Calculated properties

Within HISS, amorphous indium tin oxide (In:Sn = 5:1 in atomic ratio) with interstitial hydrogen (remark: a learned potential made the glass; leaves out levels buried in the valence band) is found to have a standard deviation over sites of the filled Kohn-Sham level of H (charge -1) of 0.25 eV.